Calculated properties

rev-vdW-DF2 predicts that Cu(CF3C(O)CC(CF3)O)(cod) adsorbed on Al-terminated θ-CuAl2(001) (cod: 1,5-cyclooctadiene) (remark: some starts fell apart, so it may be short-lived) has a minimum bond length from adsorbed-species copper to surface aluminum of 2.43 Å, a minimum bond length from adsorbed-species carbon to surface aluminum of 1.98 Å, a minimum bond length from adsorbed-species oxygen to surface aluminum of 1.82 Å, a minimum bond length from adsorbed-species carbon to surface copper of 2.16 Å, a maximum C-C bond length within the adsorbate of 1.55 Å and a length of the longest Cu-C bond within the adsorbed species of 2.27 Å. r2SCAN+rVV10 predicts that an NbOI2-type monolayer of NbOI2 in its polar form (doped by two symmetric gates, carriers at 300 K, atoms held fixed) (remark: not checked against measurements; rough if the carriers fill a light pocket) has a Fermi level relative to the valence band maximum at a hole density of 10×10¹³ cm⁻² of -40 meV, a Fermi level relative to the valence band maximum at a hole density of 3×10¹³ cm⁻² of 3 meV, a Fermi level relative to the valence band maximum at a hole density of 1×10¹³ cm⁻² of 36 meV, a Fermi level position with respect to the CBM for 1×10¹³ electrons/cm² of 7 meV and a Fermi level position with respect to the CBM for 3×10¹³ electrons/cm² of 56 meV. one-shot HSE06 on r2SCAN+rVV10 orbitals and geometries gives a (111) slab in vacuum with 5 cation layers cleaved from bulk cubic HfO2 (space group P-43m) (with 4 H2O taken up on each face per 44 Å² cell) (remark: not checked against measurements; the film left that phase as it relaxed, and what it became depends on the search) a slab energy in excess of the bulk crystal and free H2O at 0 K, divided by the total area of both surfaces of -0.447 J m⁻² and a relative energy ΔE taking the bulk m-phase (P21/c) and isolated H2O at 0 K as zero of 61.0 meV per cation. r2SCAN on r2SCAN+rVV10 geometries predicts that an O atom (bonded to H and O; donating an H bond to O) of intact adsorbed H2O2 on Mo(110), with half a layer of O in threefold hollows (2×1) (coverage 0.89 per nm²) (remark: at best metastable, as a reacted form is lower) has a ground-state partial charge on O from Bader analysis of -0.65 e, an O Bader charge (core-hole state, incl. hole charge) of -0.77 e and a Bader electrons gained by the adsorbate upon core-hole creation (overestimates the charge transfer) of 0.92.